| Crystal | Symmetry | Case | Method | Largest screened d-shell local moment in the paramagnetic phase [Bohr magnetons] | Highest instantaneous on-site magnetic moment of the d electrons [Bohr magnetons] |
|---|---|---|---|---|---|
| tetragonal Mn3Co intermetallic | P4/mmm | (110)-oriented surface, 7.9 Å film | PBEsol+DMFT | 3.459 | 3.636 |